Within DFT-HSE06, an O–O defect pair (ON–ON) in BN (boron nitride) (F$\bar{4}$3m, #216) (lowest formation energy configuration for each q) (remark: the pair may not be bound; not checked against measurements) is found to have a formation energy relative to the unstrained crystal at -1.5% hydrostatic volume strain, charge +2, Fermi energy at the valence band edge of 54 meV, a formation energy relative to the unstrained crystal at +1.5% hydrostatic volume strain, charge +2, Fermi energy at the valence band edge of -55 meV, a formation energy relative to the unstrained crystal at -2% biaxial strain in the (001) plane, most stable orientation, defect charge +2, Fermi energy at the valence band edge of 305 meV, a formation energy relative to the unstrained crystal at +2% biaxial strain in the (001) plane, most stable orientation, defect charge +2, Fermi energy at the valence band edge of 232 meV, an E$_{form}$(ε = -1%) − E$_{form}$(ε = 0), uniaxial σ ∥ [110], q = +2, E$_F$ = E$_V$, lowest-energy orientation of 127 meV and an E$_{form}$(ε = +1%) − E$_{form}$(ε = 0), uniaxial σ ∥ [110], q = +2, E$_F$ = E$_V$, lowest-energy orientation of 56 meV.
Within DFT-r2SCAN, Al$_3$Sc (scandium trialuminide) (Pm$\bar{3}$m, #221) (Cu3Au-type (L1_2), tensile loading in the [100] direction, zero transverse and shear stresses) is found to have a true tensile stress at 1% strain of 1.91 GPa, a true tensile stress at 2.5% strain of 4.61 GPa, a true tensile stress at 5% strain of 8.56 GPa, a true tensile stress at 7.5% strain of 11.7 GPa, a true tensile stress at 10% strain of 14.0 GPa and a true tensile stress at 12.5% strain of 15.1 GPa.
Within DFT-r2SCAN, the antipolar Pbca polymorph of Hf$_{0.5}$Zr$_{0.5}$O$_2$ co-substituted with lanthanum (6.25% of metal sites) and titanium (3.12% of metal sites) and compensated by oxygen vacancies (1.56% of oxygen sites) (fully relaxed, single Zr$_{15}$Hf$_{14}$La$_2$TiO$_{63}$ SQS) (remark: not checked against measurements) is found to have a shortest cell edge in the pseudocubic setting of 5.052 Å, a median of the three pseudocubic lattice parameters of 5.123 Å and a longest pseudocubic lattice parameter of 5.270 Å.
The Cu–vacancy pair (CuPt–VPt) in Pt (platinum) (at the energy minimum of the migration path) was studied in RPBE (remark: a rival form or path lies close; the same calculation in PBEsol missed its lab check), where its Ω$_{rel}$ equals -10.0 Å3.
An O atom (in ClMoO2; bonded to Mo, and to La of the surface; one of 2 alike) of the adsorbed product of the step MoO2Cl2 → MoO2Cl* + Cl* on bare hexagonal La2O3(0001) (coverage 0.83 per nm²) was studied in PBEsol ΔSCF on r2SCAN+rVV10 geometries (remark: not checked against measurements; the product may have lower forms; a little less sure, as it converged slowly), where its O 1s XPS chemical shift referenced to the O atom bonded to Mo in the free MoO$_2$Cl$_2$ molecule equals -4.01 eV.
LiNi$_2$Si (Fm$\bar{3}$m, #225) was studied in DFT-r2SCAN (remark: not checked against measurements), where its Li-s fraction of the projected DOS at the Fermi energy equals 1 %, its PDOS_Li-p(E$_F$)/ΣPDOS(E$_F$) equals 1 %, its Ni-s fraction of the projected DOS at the Fermi energy equals 6 %, its PDOS_Ni-p(E$_F$)/ΣPDOS(E$_F$) equals 3 %, its Ni-d fraction of the projected DOS at the Fermi energy equals 67 % and its Si-s fraction of the projected DOS at the Fermi energy equals 2 %.
Within RPBE, grain boundary diffusion of Ni along the Σ5 (310)[001] symmetric tilt grain boundary in fcc Al (remark: the same calculation in r2SCAN missed its lab check) is found to have a diffusion activation energy along [001], including any defect formation of 0.81 eV, a diffusion activation energy along [1$\bar{3}$0], including any defect formation of 1.34 eV, a minimum activation energy over directions, referenced to bulk diffusion of -0.63 eV and an activation enthalpy of s·δ·D$_{gb}$ relative to volume diffusion, lowest-energy direction of -1.43 eV.
Within ωB97M-V//ωB97X-D3(BJ), the gas-phase dissociation SnH2(OMe) → SnH2 + OCH3 (remark: not checked against measurements) is found to have a bond dissociation energy at 0 K of 2.12 eV.
the reaction cyclo[C(C(CH3)2)CHCHC(CH3)CHCH]* → cyclo[C(C(CH2)(CH3))CHCHC(CH3)CHCH]* + H* on Ru(10-11) was studied in r2SCAN+rVV10//rev-vdW-DF2 (remark: the same calculation in rev-vdW-DF2 missed its lab check), where its activation energy from the adsorbed reactant equals 0.21 eV.
WRh3 (P63/mmc) ((11-20) top surface, current along [0001], single crystal with fully diffuse surfaces) was studied in r2SCAN + a Boltzmann size-effect model (remark: not checked against measurements; its bulk resistivity comes from a calculation that missed its lab check), where its thin-film resistivity at 295 K and 5 nm thickness equals 23.7 uOhm cm, its thin-film resistivity at 295 K and 10 nm thickness equals 21.5 uOhm cm and its thin-film resistivity at 295 K and 20 nm thickness equals 20.1 uOhm cm.
Ta replacing Ti at a stacking fault with (001) fault plane in TiSi$_2$ (titanium disilicide) (Fddd, #70) (displacement vector 1/4[110], lattice parameters b < a < c) was studied in DFT-r2SCAN (remark: not checked against measurements), where its E$_{seg}$ at the site nearest the fault plane, negative for binding equals -0.057 eV.
Within transition-state theory on rev-vdW-DF2//r2SCAN+rVV10, the reaction O-H* + Ru(tmm)(CO)3 → O-Ru(CO)3(tmm·H)* (Ru(tmm)(CO)3 = tricarbonyl(trimethylenemethane)ruthenium) on disordered RuO2 layer on Ru(0001), with 3.8 OH per nm² (a model of ruthenium's native oxide) (1.57 nm² cell, gas at 10 Pa) (remark: this method missed its lab check on sticking probabilities; a lower path may exist; includes a change of the surface's moments; its electronic state is in doubt; one patch of a glass that a learned potential made; the adsorbed molecule has a nearly broken bond; the product can fall back, so it assumes a further step that takes 1 s) is found to have a log10 of the site-normalized net reaction rate in s⁻¹ at 150 °C, with competing channels neglected of -3.0, a log10 of the site-normalized net reaction rate in s⁻¹ at 250 °C, with competing channels neglected of -4.9, a log10 of the site-normalized net reaction rate in s⁻¹ at 350 °C, with competing channels neglected of -6.3 and a log10 of the site-normalized net reaction rate in s⁻¹ at 450 °C, with competing channels neglected of -7.4.
La-substituted rutile TiO$_2$ (8-f.u. supercell, 4 La_Ti, 2 oxygen vacancies) (lowest arrangement found, stress-free, space group Cc, the ideal rutile cell's axes a ≤ b) was studied in DFT (LDA) (remark: the same calculation in PBEsol on the r2SCAN+rVV10 structure missed its lab check; the rutile cell is probably only metastable; the rutile cell is partly reconstructed), where its electronic contribution to the permittivity along a equals 4.97, its electronic dielectric constant ε$_∞$ along b equals 4.97 and its cc component of the high-frequency dielectric tensor ε$_∞$ equals 5.24.
Within ωB97M-V/C-PCM//B3LYP-D4, the aqueous-phase scission of the Si-O linkage by NH$_3$ in the Si(CH$_3$)$_3$-OSiH$_3$ cluster representing a low-κ SiCOH dielectric (associative pathway, 3 additional explicit waters, etchant concentration 1 mol/L) (remark: this method missed its lab check; in ωB97M-V/SMD it lies below a neighboring minimum, so is no barrier from that side) is found to have a Gibbs energy of activation Δ‡G for TS1 measured from the isolated reactants (formation of the Si-N bond, 25 °C) of 75.5 kJ/mol.
wurtzite-type AlN with zinc substituted on 16.7% and hafnium on 16.7% of the cation sites ((0001) film, biaxial strain ε = +2%, one quasi-random cation arrangement in an Al$_{32}$Zn$_8$Hf$_8$N$_{48}$ cell) was studied in r2SCAN+rVV10, where its calculated density equals 5.233 g/cm3, its effective polar phonon frequency perpendicular to c equals 567 cm⁻¹ and its effective polar phonon frequency along the c axis equals 452 cm⁻¹.
Within optB88-vdW//rev-vdW-DF2, the reaction Ta(N(CH3)2)2(NH2)* → Ta(N(CH3)2)2(NH)* + H* on N-terminated ε-TaN(10-11) (remark: this method puts whole depositions too far uphill) is found to have a ΔE$_r$ (each adsorbed species calculated separately) of -1.66 eV.
A Rh atom occupying a Si lattice site (RhSi) in beta-silicon nitride (P6$_3$/m, #176) (lowest formation energy configuration for each q) was studied in DFT-HSE06 (remark: the supercell may bias an open shell's anisotropy; not checked against measurements), where its dE_f/dε for biaxial strain in the (001) plane, tension positive, q = 0 equals -144 meV/%, its strain derivative of the defect formation energy for uniaxial stress along [100] (tensile strain positive), charge state 0, minimum over defect orientations equals -156 meV/% and its strain sensitivity of the defect formation energy under [100] uniaxial tensile stress, signed maximum over orientations (q = 0) equals 18 meV/%.
Within r2SCAN + spin-orbit coupling + Boltzmann transport with a constant mean free path, hexagonal ReB2 (P63/mmc) (r2SCAN structure) (remark: the same calculation in r2SCAN missed its lab check; the mean Hall coefficient's sign depends on the scattering that is assumed; so anisotropic that a polycrystal's value can lie far from the mean) is found to have a 295 K ordinary Hall coeff. (low field, B along a, − for electrons, + for holes) of 1.70 ×10⁻¹⁰ m³/C, a low-field ordinary R$_H$ (295 K, H ∥ c) of -2.27 ×10⁻¹⁰ m³/C and a direction-averaged ordinary low-field Hall coefficient R$_H$ at 295 K (negative for electrons) of 0.374 ×10⁻¹⁰ m³/C.
the gas-phase dissociative ionization e⁻ + ZrS → Zr⁺ + S + 2 e⁻ was studied in PBE0-D3(BJ)//ωB97X-D3(BJ) (remark: not checked against measurements; a ground state's spin is unsure; an atom's spin-orbit lowering may be too small), where its thermochemical threshold at 0 K equals 12.10 eV.
Methoxo(methyl)bis(methylcyclopentadienyl)hafnium adsorbed on a full inhibitor layer of acetic acid (bound by AcOH + OH* → C2H3O2* + H2O; 3.4 per nm²) on amorphous SiO2 with 4.1 OH per nm² (1.45 nm² cell) was studied in optB88-vdW//r2SCAN+rVV10 (remark: not checked against measurements; one patch of a glass that a learned potential made; the slab has a lower form), where its E$_{ads}$ of the molecule (negative = bound) equals -1.13 eV.
Within scalar-relativistic r2SCAN, the fluorine–gallium neutral-atom pair in isolation (lowest electronic state found, relative to the separated-atom limit) (remark: not checked against measurements) is found to have an interatomic potential at 1 Å of 35.20 eV, an interatomic potential at 1.1 Å of 17.38 eV, an interatomic potential at 1.2 Å of 6.835 eV, an interatomic potential at 1.3 Å of 0.706 eV, an interatomic potential at 1.4 Å of -2.773 eV and an interatomic potential at 1.5 Å of -4.670 eV.
Within DFT-r2SCAN, an In atom (bonded to 5 O; 2.99 Å from the defect) at interstitial H (charge -1; as H on metal; nearest metals In at 1.7 Å, In at 3.0 Å, Ga at 3.2 Å, In at 3.3 Å and Zn at 3.6 Å) in amorphous InGaZnO4 of low density (4.75 g/cm³) (remark: such values missed their lab check, which had only other elements; a learned potential made the glass; usually not the lowest form at this charge) is found to have a QCC C_Q for In-115 of -295 MHz and an electric field gradient asymmetry parameter of 0.55.
gas-phase CuI homolysis to Cu and I was studied in CCSD(T)//ωB97X-D3(BJ) (remark: not checked against measurements; includes a large, rough spin-orbit shift), where its bond dissociation energy at 0 K equals 2.79 eV.
the reaction CCCHCHCC* → CCCHCCC* + H* on Mo(321) was studied in rev-vdW-DF2 (remark: not checked against measurements), where its ΔE$_r$ (each adsorbed species calculated separately) equals 0.08 eV.
The reaction MoO2Br2 → MoO2Br* + Br* on amorphous MoO$_3$, OH coverage 4.1 nm⁻² (native MoOx model) (supercell area 1.46 nm², p$_{gas}$ = 10 Pa) was studied in transition-state theory on r2SCAN+rVV10 (remark: this method missed its lab check on sticking probabilities; from a constrained structure, not a true saddle; one patch of a glass that a learned potential made; with estimated vibrations), where its log10 of the pre-exponential factor for the reaction from the adsorbed state in s⁻¹ at 250 °C equals 12.8 and its log10 of the first-order rate constant for reaction of the adsorbed species, in s⁻¹, at 250 °C equals 7.3.
an m-Hf$_{0.5}$Zr$_{0.5}$O$_2$ ($\bar{1}$11) slab in vacuum (P21/c, 5 cation layers) (Hf/Zr in alternate layers, double-sided adsorption, 2 H$_2$O per side, cell area 44 Å²) was studied in r2SCAN on r2SCAN+rVV10 geometries (remark: not checked against measurements), where its formation energy relative to monoclinic P21/c bulk and gas-phase H$_2$O at 0 K equals 58.0 meV per cation.
A Sn–C defect pair ($\mathrm{Sn_{Si}}$–$\mathrm{C_{i}}$) in Si (silicon) (charge +1, spin 1/2, about Cs symmetry, nucleus: Si with 4 Si at 2.31 to 2.36 Å, 3.39 Å from the atom with the most spin, mean of 2 alike) was studied in r2SCAN on HSE06 geometries (remark: sensitive to the k-mesh; rough, as it's sensitive to the k-mesh; the isotropic part lacks core polarization), where its ²⁹Si isotropic hyperfine coupling constant equals -42.4 MHz and its anisotropic ²⁹Si hyperfine constant b (A∥ = a + 2b) equals -5.31 MHz.
Within rev-vdW-DF2, an ordered monolayer of the phosphonic acid C8H19O3P (R-PO(OH)2 → RPO3H* + ½ H2, R = octyl) on pristine Co(0001) (Γ = 3.17 molecules nm⁻², 1/cell) (remark: not checked against measurements) is found to have a monolayer formation energy per molecule from the uncoated substrate and the vapor (negative values favorable) of -2.22 eV, an energy change per unit area on reaction of the gas with the uncoated surface (negative if energy is released) of -7.0 eV/nm² and a φ (uncoated substrate) of 5.22 eV.
Within HSE06 on r2SCAN geometries, a Zn atom (bonded to 4 O; 2.64 Å from the defect) at an O vacancy holding one H (charge +1; as H on metal; the missing O was bonded to 3 In; nearest metals In at 2.0 Å, In at 2.5 Å, Zn at 2.8 Å, In at 2.9 Å and In at 3.3 Å) in amorphous InGaZnO_x (In/Ga/Zn molar ratio 4/2/3) (remark: such values missed their lab check; a learned potential made the glass) is found to have a zinc-67 quadrupolar coupling C_Q of 30.1 MHz.
Within DD-RSH-CAM, Ru on C's site in 3C-SiC (F-43m) is found to have a most positive stable charge of 2 e and a lowest stable charge state q of 0.00 e.
Within r2SCAN-D4/SMD//B3LYP-D4 with 12 explicit outer waters, the ligand exchange reaction [Y(H$_2$O)$_8$]³⁺ + H$_3$SiO$_4$⁻ → [Y(H$_3$SiO$_4$)(H$_2$O)$_7$]²⁺ + H$_2$O in water (ligand, in any protonation state: silicate) (remark: the same calculation in ωB97M-V/SMD missed its lab check; the method's mean absolute error on like measurements is 1.9 log units) is found to have a log10 of the association constant at 25 °C of 2.8.
Within scalar-relativistic PBE0, the carbon–zirconium neutral-atom pair in isolation (lowest electronic state found, relative to the separated-atom limit) (remark: not checked against measurements) is found to have an interatomic potential at 0.125 Å of 11118.0 eV, an interatomic potential at 0.15 Å of 8022.3 eV, an interatomic potential at 0.2 Å of 4681.2 eV, an interatomic potential at 0.25 Å of 3035.8 eV, an interatomic potential at 0.3 Å of 2032.6 eV and an interatomic potential at 0.35 Å of 1392.1 eV.